First-principles data

stishovite (SiO2) (P42/mnm) / BKS (force field) / energy relative to the P6422 structure: -62.14 meV/atom